{"compound": "RhAl", "space_group": "Pm-3m", "system": "slip by 1/2[1-11] on (110), under 3% tensile strain along the plane's normal, counting the work against that constant stress", "method": "RPBE on r²SCAN geometries", "remark": "not checked against measurements", "generalized stacking fault energy (GSFE) at the end of the slip path, relaxed only normal to the fault plane [mJ/m²]": 774}
{"compound": "cubic trinickel silicide (Ni3Si)", "space_group": "Pm-3m, No. 221", "system": "1/6[11-2](111) slip, glide plane in the 2.00 Å interlayer gap", "method": "LDA on r²SCAN geometries", "remark": "not checked against measurements", "generalized stacking fault energy (GSFE) at the end of the slip path, relaxed only normal to the fault plane [mJ/m²]": 727}